amorphous InGaZnO4 (cooled at 270 K/ps), O atom (bonded to 3 In at 2.02 to 2.11 Å), defect-free, quenched sample 6
functional: r2SCAN with semicore states
remark: such values missed their lab check; a learned potential made the glass
quadrupole coupling C_Q of ¹⁷O: 4.61 MHz